Simulation summary

silanol-terminated SiO₂ (α-cristobalite, (101) face) with 4.9 single ≡Si–OH sites per nm², O atom (in C5H13O2Si; bonded to C and Si; accepting an H bond from O; one of 2 alike) of the adsorbed product of the step O-H* + Si(nPr)(OMe)3 → O-Si(nPr)(OMe)2* + MeOH, surface coverage 0.61 nm⁻² by HSE06 ΔSCF on r2SCAN+rVV10 geometries (remark: its lab check passed, but had no case like this; the product may have lower forms) -> binding energy Eb of the oxygen 1s level with respect to the vacuum level of the surface without adsorbates (calibrated to one measured line) 538.31 eV, ΔBE(O 1s) vs. the substrate peak 0.36 eV
clean monoclinic HfO₂(-111) slab, O atom (bonded to H and C, and to Hf of the surface; donating an H bond to O) of intact adsorbed acetylacetone (enol), surface coverage 0.76 nm⁻² by PBEsol ΔSCF on r2SCAN+rVV10 geometries (remark: its lab check passed, but had no case like this; at best metastable, as a reacted form is lower) -> binding energy Eb of the oxygen 1s level with respect to the vacuum level of the surface without adsorbates (calibrated to one measured line) 538.04 eV, ΔBE(O 1s) vs. the substrate peak 2.39 eV